Calculated properties

SCAN predicts that Mg2Hg3O5 (I4/mmm, tetragonal) has a density of states within about 0.2 eV of the Fermi level of 0.263 states/eV per atom.
HISS predicts that LaAlSe2 (Pmn2_1, orthorhombic) has a volume of 24 Å³/atom.